Ru$_3$ScSi$_2$ (space group P6/mmm)
functional: r2SCAN+rVV10
net magnetic moment: 0.15 μB/atom

CdUO4 (space group Cmmm)
functional: r2SCAN
net magnetic moment: 0.00 μB/atom

Ta$_3$Ca$_2$LiO$_{10}$ (space group I$\bar{4}$m2)
functional: HSE06
net magnetic moment: 0.00 μB/atom

IrLa$_2$As (space group I4$_1$/amd)
functional: r2SCAN+rVV10
net magnetic moment: 0.00 μB/atom

SbOF$_3$ (space group P4$_2$/mnm)
functional: r2SCAN+D4
net magnetic moment: 0.00 μB/atom

In$_7$Ni$_2$Lu (space group I4/mmm)
functional: r2SCAN
net magnetic moment: 0.00 μB/atom

NbNaI$_2$Cl$_6$ (space group P$\bar{1}$)
functional: optB86b-vdW
net magnetic moment: 0.00 μB/atom

Ca(BF4)F (space group C2/c)
functional: r2SCAN+rVV10
net magnetic moment: 0.00 μB/atom

I-copper tungsten selenide
functional: r2SCAN+D4
net magnetic moment: 0.00 μB/atom

Pb$_2$RaF$_6$ (space group I4/mmm)
functional: r2SCAN+rVV10
net magnetic moment: 0.00 μB/atom

Li$_2$ZrC$_3$N$_6$ (space group R$\bar{3}$c)
functional: r2SCAN+rVV10
net magnetic moment: 0.00 μB/atom

TlEr$_7$ (space group Fm$\bar{3}$m)
functional: r2SCAN
remark: 4f moments left out
net magnetic moment: 0.00 μB/atom

brannerite-type magnesium metavanadate
functional: r2SCAN
net magnetic moment: 0.00 μB/atom

AgAcSb$_2$ (space group I4/mmm)
functional: PBEsol
net magnetic moment: 0.00 μB/atom

PbBa$_2$SbO$_6$ (space group Fm$\bar{3}$m)
functional: r2SCAN
net magnetic moment: 0.00 μB/atom

Ag$_2$KCl$_3$ (space group Immm)
functional: r2SCAN+rVV10
net magnetic moment: 0.00 μB/atom

VKTeO$_6$ (space group C2)
functional: r2SCAN
net magnetic moment: 0.00 μB/atom

TaTiAlO$_6$ (space group P312)
functional: r2SCAN
net magnetic moment: 0.00 μB/atom

AgCsF$_6$ (space group R$\bar{3}$m)
functional: r2SCAN+rVV10
net magnetic moment: 0.00 μB/atom

HgCs$_4$C$_{16}$ (space group P$\bar{3}$m1)
functional: PBEsol
net magnetic moment: 0.00 μB/atom

thallium perrhenate (space group P$\bar{4}$)
functional: r2SCAN
net magnetic moment: 0.00 μB/atom

AgGe$_2$SbTe$_4$ (space group R3m)
functional: r2SCAN+rVV10
net magnetic moment: 0.00 μB/atom

Pt$_2$B (space group P$\bar{3}$m1)
functional: r2SCAN+rVV10
net magnetic moment: 0.00 μB/atom

Hf2BSe (space group P63/mmc)
functional: LDA
net magnetic moment: 0.00 μB/atom